DFT results

formula, symmetry, system, theory, shear modulus [GPa], elastic modulus [GPa]
SiPN3, #9, -, r²SCAN, 117, 277
Sn(SeO3)2, P21/c, -, r²SCAN, 17, 44
Ti5Te4, I4/m, no spin, r²SCAN, 33, 85.5
SmVO4, #141, -, r²SCAN, 47, 127
Fe2Ni3, #139, -, r²SCAN, 89, 232
Ba2PdSn3, #69, -, r²SCAN, 23, 57
Rh2InAs, #14, -, r2SCAN+rVV10, 60, 160
EuIrZn2, #63, -, r²SCAN, 25, 64